DFT results

α-lithium gallate (R-3m), (11-20) surface plane, 8.7 Å film; DFT-PBEsol; electron affinity: 3.16 eV
SnGe2Se2Te (P3m1), (11-20) surface, 8.3 Å film; HSEsol; electron affinity: 4.07 eV
ordered Sb2Se1.5S1.5, 2D sheet; DFT-PBE (remark: doubtful); electron affinity: 4.50 eV
orthorhombic silica (SiO2) (Pna21), (010) surface plane, 14.2 Å film; DFT-PBE; electron affinity: 4.29 eV [experimental value: SiO2 (amorphous): electron affinity = 0.9 eV (298 K)]